Simulation summary

Crystal	Space group	Case	Functional	Result
CsYNi4As4	P4/mmm, no. 123	(001) surface, NSP calculation	DFT (r2SCAN)	specific surface energy 0.33 J m⁻²
ZnTe-based alloy (CdTe fraction: 10%, dopant: Na, doping level: 10^19.3/cm³, growth temp.: 1000 °C, anion share: 0.2)	-	-	VASP (PBEsol with hybrid band edges)	decimal logarithm of the hole number density per cubic centimetre 16.45; decimal logarithm of the compensation charge density in cm⁻³ 18.78; base-10 logarithm of the equilibrium solubility in cm⁻³ 19.22; solute supersaturation Δμ 0.0150 eV
LuIr3B2	P6/mmm	-	DFT (r2SCAN)	net magnetic moment μ 0.00 μB per atom
LiMg3	P63/mmc, no. 194	-	DFT (r2SCAN)	net magnetic moment μ 0.00 μB per atom